First-principles data

At the rev-vdW-DF2 level, the reaction Ru(CH3C(O)CHC(CH2)O)(acac)(CO)2* → Ru(acac)(CO)2* + CH3C(O)CHC(CH2)O* on Ru(0001) precovered with 15.7 Si per nm² (1.59 nm² cell, acac: acetylacetonate) (remark: this method puts whole depositions too far uphill; an adsorbed state may be short-lived; the search may have missed a lower arrangement of the layer) shows a reaction energy at infinite separation of the adsorbed species of -1.95 eV.
According to HSE06 on r²SCAN+rVV10 geometries, polar orthorhombic ZrO2 (space group 29) with cation-site Gd at 6.25% and compensating O vacancies on 1.56% of the O sublattice ((111) film with εxx = εyy = +1% in the film plane, one Zr30Gd2O63 SQS supercell, homogeneous reversal via space group Pbcm, O atoms traversing the cation planes) (remark: 4f levels left out) has a calculated band gap (at the transition state) of 4.62 eV.
At the DFT (r2SCAN) level, Cl on O's site in amorphous InGaZnO4 of low density (5.24 g/cm³) (at an O site originally bonded to Ga at 1.82 Å, Ga at 1.89 Å, Zn at 2.03 Å) (remark: a learned potential made the glass; not checked against measurements; one site in one model) shows a (+/-) transition level below the conduction band of -0.53 eV.
According to r²SCAN+rVV10, wurtzite-structure AlN with 16.7% of its cation sites occupied by Sc ((0001) film, 0% epitaxial strain, one Al40Sc8N48 SQS supercell) has a cell volume normalized per cation site of 21.88 Å3, a c/a ratio of 1.571, a mean dimensionless internal parameter, u of 0.3871 and a (σxx + σyy)/2 with z along the plane normal, tensile positive of 0.0 GPa.